Q: What does transition-state theory on rev-vdW-DF2//r²SCAN+rVV10 give for the reaction O-[C3H9Si]* + MoO2Br2 → O-MoOBr2(O[C3H9Si])* at a full inhibitor layer of (dimethylamino)trimethylsilane (bound by SiMe3(NMe2) + H* → SiC3H9* + C2H7N; 2.8 per nm²) on a-SiO2 slab with 4.1 surface OH per nm² (at a gas pressure of 10 Pa, in a 1.45 nm² simulation cell) (remark: not checked against measurements; one patch of a glass that a learned potential made; the slab has a lower form; with estimated vibrations)?
A: The log10 of the rate constant of the reaction from the adsorbed state in s⁻¹ (400 °C) is -0.2.